{"compound": "N9 Ra2 Zr6", "space_group": "P-31m, No. 162", "method": "r²SCAN", "mean atomic volume [Å3/atom]": 15.5}
{"compound": "O13 Pb4 Ta2 Ti2", "space_group": "C222_1, No. 20", "method": "HSE06", "computed Eg [eV]": 2.73}
{"compound": "Cl2 F1 Ga1", "space_group": "P6_3/m, No. 176", "method": "HSE06", "computed direct band gap [eV]": 5.37}
{"compound": "F1 K1 O5 Rb1 Se1 V1", "space_group": "P2_1/c, No. 14", "method": "r²SCAN", "self-trapping energy for holes [eV]": 1.00, "self-trapped hole level depth [eV]": 2.58}
{"compound": "Ba16 O48 Sn15 Th1", "space_group": "Fm-3m, No. 225", "method": "B3LYP", "mean atomic volume [Å3/atom]": 14.8}
{"compound": "C5 Hf8 N18 Na2", "space_group": "R-3m, No. 166", "method": "r²SCAN", "density [g/cc]": 7.24, "E_hull (compound itself excluded from the hull) [meV atom⁻¹]": 34, "cohesion energy [eV per atom]": 6.55}
{"compound": "Cu1 O6 V2", "space_group": "P-1, No. 2", "method": "r²SCAN", "total magnetic moment per atom [μB/atom]": 0.00}
{"compound": "Al1 As1 O3", "space_group": "R-3, No. 148", "method": "HSE06", "computed direct band gap [eV]": 6.13, "density [g/cc]": 3.44, "E_hull (compound itself excluded from the hull) [meV atom⁻¹]": -6}
{"compound": "Sc2HfCO2", "space_group": "P63/mmc", "system": "(10-10) surface", "method": "LDA", "surface energy γ [J/m2]": 1.89}
{"compound": "BaPb2TeSe2", "space_group": "P-3m1", "method": "r2SCAN+rVV10", "hydrogenic donor binding energy [meV]": 1.4, "donor Bohr radius [Å]": 95.2, "total (electronic + ionic) dielectric constant ε0 for screening of a point charge": 53.8}
{"compound": "Cr2 O5 Ti1", "space_group": "C2/c, No. 15", "method": "r2SCAN+U", "computed direct band gap [eV]": 2.05}
{"compound": "La2CuGaO6", "space_group": "P21/c", "method": "HSE06", "computed Eg [eV]": 2.16}
{"compound": "Hg1 Mg1 Te4 Zn2", "space_group": "I-42m, No. 121", "method": "r2SCAN+rVV10", "density [g/cc]": 5.81, "E_hull (compound itself excluded from the hull) [meV atom⁻¹]": 18, "cohesion energy [eV per atom]": 2.54}
{"compound": "Ag1 Li1 S3 Si1", "space_group": "P2_1, No. 4", "system": "no spin", "method": "r2SCAN+rVV10", "density [g/cc]": 3.28, "cohesion energy [eV per atom]": 3.94}
{"compound": "Al2 Ge2 Sr1", "space_group": "I4/mmm, No. 139", "method": "r²SCAN", "total magnetic moment per atom [μB/atom]": 0.00}
{"compound": "cubic Laves phase ZrCo2", "method": "r²SCAN", "total magnetic moment per atom [μB/atom]": 0.68}
{"compound": "Ge1 Mg1 Sr1", "space_group": "P4/nmm, No. 129", "system": "elements: metals", "method": "r²SCAN", "formation energy E_f of the most favorable swap defect between two different elements [eV]": 2.39}
{"compound": "Os7 Re2 Si2 Ti8", "space_group": "I4/mmm, No. 139", "method": "r2SCAN, for its lowest face", "surface energy γ [J/m2]": 2.73, "work function Φ [eV]": 4.60}
{"compound": "B2 La1 O6 Y1 (110) surface", "space_group": "Pmc2_1, No. 26", "method": "r²SCAN", "ionization potential [eV]": 7.37}
{"compound": "Cr3 Ga1 O6", "space_group": "Pna2_1, No. 33", "method": "HSE06", "mean atomic volume [Å3/atom]": 10.1}
{"compound": "Cr25 In4 N104 Zn75", "space_group": "P1, No. 1", "system": "no spin", "method": "r²SCAN", "formation energy [eV per atom]": -0.24}
{"compound": "La2 Na1 Pd3", "space_group": "Cmcm, No. 63", "method": "r²SCAN", "formation energy [eV per atom]": -0.62}
{"compound": "perovskite CaSnO3", "method": "G0W0@r2SCAN, before the exciton", "computed G0W0 band gap without excitonic effects [eV]": 4.87}
{"compound": "Al1 Ge1 Ni5", "space_group": "P4/mmm, No. 123", "method": "r²SCAN", "modulus of rigidity [GPa]": 77, "modulus of elasticity in tension [GPa]": 203}